DFT results

formula	case	method	remark	result
reaction TeO(OH)2(g) + e⁻ → TeO(OH)⁺(g) + OH(g) + 2e⁻	-	CCSD(T)//ωB97X-D3(BJ)	not checked against measurements	thermodynamic threshold energy at 0 K 11.87 eV
OH/H-terminated Si(100)-(2×1) (one of each per dimer, all OH on the same side of the dimer row)	O atom (in a molecule with no bond to the surface; bonded to H and C; donating an H bond to O) of intact adsorbed acetic acid, 0.85 nm⁻² coverage	r²SCAN ΔSCF on r²SCAN+rVV10 geometries	not checked against measurements; at best metastable, as a reacted form is lower	O 1s core-level shift with respect to the O atom bound to H and C in gaseous AcOH -2.04 eV; initial-state part of the O 1s shift (relative to O bonded to H and C in gaseous AcOH) -0.26 eV; final-state (screening) part of the O 1s shift (relative to O bonded to H and C in gaseous AcOH) -1.78 eV
equilibrium in water between reactants [SbF2(OH)2]⁻ + HF and products [SbF3(OH)]⁻ + H2O	-	LC-ωPBE-D3(BJ)/SMD//B3LYP-D4 with no outer waters	not checked against measurements, and ωB97M-V/SMD's mean absolute error on binding constants is 8.1 log units	base-10 logarithm of the equilibrium constant at 25 °C 7.6
amorphous Al2O3 film surface with an areal OH density of 7.2/nm²	imidazole adsorbed, surface cell area 1.11 nm²	r²SCAN+rVV10	one patch of a glass that a learned potential made; the slab has a lower form	nearest-neighbour distance from the molecule's N to surface Al 2.00 angstrom; adsorbate net charge from Bader analysis 0.03 e
the reaction SiHN(CH3)2* → SiN(CH3)2* + H* on Si-terminated C49-TiSi2(021) (axes a < c < b)	-	rev-vdW-DF2	not checked against measurements	energy change of the surface reaction, each species adsorbed on its own -0.32 eV
rutile-structured TiO2 with 2 scandium substituted for titanium and 2 interstitially incorporated lithium per 8 formula units	most favorable arrangement found, C2 symmetry, no external stress	r²SCAN+rVV10	not checked against measurements	average bond length d_av of Ti 1.933 angstrom; minimum first-shell bond length R_min of Ti 1.796 angstrom; effective coordination number (ECoN) of Ti 5.3; maximum atomic displacement of Ti relative to its ideal position 0.36 angstrom; average bond length d_av of Sc 2.106 angstrom; minimum first-shell bond length R_min of Sc 2.066 angstrom
adsorbed TaNCl3 species on the N-terminated (10-11) facet of ε-phase TaN	-	optB88-vdW//rev-vdW-DF2	the same calculation in rev-vdW-DF2 missed its lab check	ΔE_form (ref. Ta(s), HCl(g), NH3(g), H2(g)) -7.64 eV
reaction SiHN(C(CH3)(NCH3))(CH3)* → SiN(C(CH3)(NCH3))(CH3)* + H* on Sc/Si-terminated ScSi(010) (axes c < a < b)	-	harmonic transition-state theory on optB88-vdW//rev-vdW-DF2	the same calculation in rev-vdW-DF2 missed its lab check on barriers; the program warned about an electronic state	log10(k_1/s⁻¹), forward step, T = 200 °C 9.4; log10(k_1/s⁻¹), forward step, T = 300 °C 10.1; log10(k_1/s⁻¹), forward step, T = 400 °C 10.6; common logarithm of the rate constant of the back reaction in s⁻¹ per site, at 300 °C and unit coverages 7.8